First-principles data

When an O atom (bonded to 3 Ga; 2.61 Å from the defect) at an O vacancy with one H 2.9 Å away (charge -1; as H on metal; the missing O was bonded to 3 Ga; the metals nearest to the vacant site are Ga at 1.3 Å, Ga at 1.6 Å, Ga at 2.6 Å, Ga at 3.5 Å and Ga at 3.5 Å) in a-Ga<sub>2</sub>O<sub>3</sub> is calculated with r2SCAN (remark: not checked against measurements; a learned potential made the glass; metals trap two of the electrons; without the cell's charged background, about 0.2 eV higher per unit of positive charge; with the core hole its sign may differ), the O 1s XPS binding energy shift (initial-state approximation) referenced to the mean of all O sites in the defect-free film is -0.14 eV and the initial-state oxygen 1s core-electron binding energy minus that of the same atom without the defect is -0.16 eV.
We ran PBEsol on r²SCAN geometries on Bi impurity in CoSi<sub>2</sub> (Fm-3m) (chemical potentials bounded by the elemental phases or spontaneous vacancy formation, competing compounds not considered) (remark: the same calculation in r2SCAN missed its lab check; this route is in doubt) and found that its Co-rich equilibrium activation enthalpy of diffusion via V_Si, with its most stable site as the zero of energy is 2.02 eV and its activation energy for Si-vacancy-mediated diffusion at equilibrium under Si-rich conditions, referenced to the most stable site is 2.89 eV.
When the ligand transfer Cl* + Si(CH3)3(NMe2) → NMe2* + SiCl(CH3)3, which hands NMe2 to a top Mg atom (originally bonded to 5 Cl) on MgCl<sub>2</sub>(10-14) slab (surface unit cell of 1.56 nm²) is calculated with rev-vdW-DF2//r²SCAN+rVV10 (remark: not checked against measurements), the adsorption energy of the reactant in the initial state, negative when bound is -0.94 eV, the overall reaction energy, separated reactants to separated products is 0.37 eV and the reaction energy with products still adsorbed, relative to the separated reactants is 1.07 eV.
When a parallel bilayer of GaSe-type AlS on GaS with its upper layer shifted 5/12 of the cell's long diagonal from AbbA AbbA stacking (sites lettered from the bottom, anions in capitals, strained to a common lattice, AbbA BccB is at 1/3) is calculated with r²SCAN+rVV10 (remark: not checked against measurements), the ΔE<sub>stack</sub> w.r.t. AbbA BccB is 6.84 meV per unit cell, the vertical distance between the nearest atomic planes of adjacent layers is 3.289 Å and the electrostatic potential step Δφ across the slab (vacuum above minus below) is 26.0 mV.
We ran RPBE//r²SCAN+rVV10 on the reaction Al* + GeCl4(g) → [1 Ge in Al's place, with 1 Cl adsorbed]* + AlCl3(g) at a top Al atom (originally bonded to 3 O) on clean (0001)-oriented α-Al<sub>2</sub>O<sub>3</sub> slab (surface unit cell of 1.37 nm²) (remark: not checked against measurements) and found that its reaction energy for the conversion step is -0.22 eV.
We ran PBEsol on t-Hf<sub>0.25</sub>Zr<sub>0.75</sub>O<sub>2</sub>:La (P42/nmc) with 6.25% La on the cation sublattice and 1.56% charge-compensating V_O on the O sublattice (unstressed, disorder represented by a single Zr<sub>23</sub>Hf<sub>7</sub>La<sub>2</sub>O<sub>63</sub> quasirandom cell) (remark: the same calculation in r2SCAN+rVV10 missed its lab check) and found that its energy relative to the polar orthorhombic Pca2_1 phase is 8.8 meV per formula unit.
We ran ωB97M-V//ωB97X-D3(BJ) on the reactant complex (RC) for the abstraction Ga(CH<sub>3</sub>)<sub>3</sub>(g) + NH<sub>2</sub>(g) → Ga(CH<sub>2</sub>)(CH<sub>3</sub>)<sub>2</sub>(g) + NH<sub>3</sub>(g) (S = 1/2) (remark: not checked against measurements) and found that its H(298 K) − ΣH(free reactants, 298 K) is -86.7 kJ mol⁻¹.
We ran harmonic transition-state theory on RPBE//rev-vdW-DF2 on the reaction Al(CH3CH(CH2)CH3)(N(CH3)2)* → Al(N(CH3)2)* + CH3CH(CH2)CH3* on Al-terminated D023-ZrAl3(110) and found that its log10 k<sub>f</sub>(200 °C) in s⁻¹ is 3.8, its log10 k<sub>f</sub>(300 °C) in s⁻¹ is 5.3, its log10 k<sub>f</sub>(400 °C) in s⁻¹ is 6.4 and its log10 of the reverse reaction rate per site in s⁻¹ at unit coverages and 300 °C is 9.1.